{"compound": "Sn₂BaTe₃(110) surface", "space_group": "Pmc2₁", "system": "8.2 Å film", "method": "DFT (LDA)", "ionization energy [eV]": 4.45}